Sr2CuScO4 [P4/mmm] by r2SCAN -> computed E_gap 2.2 eV